Simulation summary

With DFT-PBE, we obtain for MoNb(100) surface (space group P2/m, monoclinic) (film thickness 6.5 Å) (remark: doubtful: it includes the strain energy of another functional's geometry) a surface energy per unit area of 2.9 J/m^2.